Computed values

| Crystal | Space group | Case | Functional | Remark | Result | lab value |
|---|---|---|---|---|---|---|
| Mn$_{5}$NiO$_{8}$ | #1 | - | DFT-r2SCAN | - | maximum spin magnetic moment on a single atom 4.410 μ_B | - |
| 2H-SnS$_{2}$ | - | - | GW (G0W0 from PBE) | - | calculated electronic band gap 2.05 eV | band gap 2.1 eV (berndtite) |
| CaMnPb$_{2}$ | #119 | ε$_{biax}$ = +2% in the (001) plane | SevenNet-l3i5 (machine-learned potential) | - | volume per atom 27.0 Å3/atom | - |
| RbZn$_{2}$Al$_{2}$ | #139 | - | PET-OMat-S (machine-learned potential) | doubtful: it relaxed to a cell whose proportions differ from the given one's by over 8%; without LO-TO splitting | highest phonon wavenumber at q = 0 (without LO–TO splitting) 216 1/cm | - |